DFT results

Cs2OsF6 (I4/mmm) by DFT (r2SCAN) → conduction-band density-of-states effective mass 42 mₑ, 300 K effective density of conduction-band states NC 6.7e+21 per cm³, energy separation to the next conduction band of the same spin 0.00 eV, effective mass (holes) 46 mₑ, mh* (DOS) 17 mₑ, effective DOS Nv (T = 300 K) 1.7e+21 per cm³
triclinic Np5LiS8 (No. 1) by DFT (r2SCAN) → conduction-band density-of-states effective mass 2.8 mₑ, 300 K effective density of conduction-band states NC 1.2e+20 per cm³, energy separation to the next conduction band of the same spin 0.04 eV, energy separation to the opposite-spin conduction band minimum 0.27 eV, effective mass (holes) 7.0 mₑ, mh* (DOS) 5.3 mₑ
BaAg2S2 (Pnma) by DFT (r2SCAN) → conduction-band density-of-states effective mass 0.25 mₑ, 300 K effective density of conduction-band states NC 3.2e+18 per cm³, splitting between the lowest and second-lowest conduction bands 0.95 eV, effective mass (holes) 0.71 mₑ, mh* (DOS) 0.95 mₑ, effective DOS Nv (T = 300 K) 2.3e+19 per cm³
orthorhombic V2ZnMgBaO8 (No. 45) by DFT (r2SCAN) → conduction-band density-of-states effective mass 2.7 mₑ, 300 K effective density of conduction-band states NC 1.1e+20 per cm³, splitting between the lowest and second-lowest conduction bands 0.04 eV, effective mass (holes) 12 mₑ, mh* (DOS) 14 mₑ, effective DOS Nv (T = 300 K) 1.2e+21 per cm³